First-principles data

With LDA, we obtain for a tin atom occupying a silicon lattice site (Sn_Si) (next to 2 Ge and 2 Si) in GeSi2 (P2/m) (1 of 16 replaced) a calculated max. energy gap near EF of 0.311 eV and a calculated gap between the highest occupied and lowest unoccupied levels of 0.311 eV.
Calculations on a neutral nickel-on-aluminum antisite defect (Ni_Al) (site 3 of 3) in Ni4AuAl3 (P4/mmm) (supercell size: 32 atoms) with r2SCAN (remark: doubtful: the average over energy may be far from the value at the Fermi level itself, and can even change the other way) yield a density of states N(E) averaged over approximately EF ± 0.4 eV of 0.523 states/eV per atom.